First-principles data

Crystal	Symmetry	Case	Functional	Result
orthorhombic NiCo<sub>2</sub>Rh	#25	+1.5% biaxial strain in the (001) plane	MACE-MPA-0 (machine-learned potential)	volume 12.1 Å³/atom
orthorhombic SnLiNO	#59	on the lattice of LiTiNO	r²SCAN-L	mean electron effective mass 0.35 m_e
monoclinic ordered MgHf<sub>0.5</sub>Zr<sub>0.5</sub>N<sub>2</sub>	#10	-	DFT (r2SCAN)	hole mass (harmonic mean over directions) 0.482 m_e; shear modulus (Hill average) 138.5 GPa; Young's modulus (Hill average) 335.3 GPa; Poisson's ratio (Hill average) 0.211; longitudinal speed of sound in a polycrystal 7.425 km/s
trigonal Al<sub>2</sub>FeTi<sub>4</sub>O	#164	-	PBEsol+SOC	net magnetic moment 0.01 μB/atom